Simulation summary

Formula; Symmetry; System; Method; Remark; Result
trigonal WNbSTe3; P3m1, #156; neutral interstitial Te (Te(i)), 24-atom host supercell; rSCAN; doubtful: the cells may differ in a second way, such as a distortion that only some of them made, so their differences needn't come from the stated change; N(E) within ~0.4 eV of E_F 0.382 states/eV per atom
VSi3C4; P3m1; -; DFT (LDA); -; "N(E) within ~0.4 eV of E_F 0.287 states/eV per atom; near-E_F spin polarization 33.32 %; maximum site-projected spin moment 0.796 μB"